Calculated properties

According to r2SCAN+rVV10, (V_O + H) near the interface of monolayer WS2 with an overlying amorphous HfO2 film (1.1 Å into the amorphous HfO2 from interface 1) (remark: one site in one model; the defect moves or rebonds away from this site; a lower structure may be missing; not checked against measurements) has a binding energy (positive if bound) relative to interstitial H 5.6 Å into the amorphous HfO2 (Fermi level at the CBM of monolayer WS2) of -0.03 eV.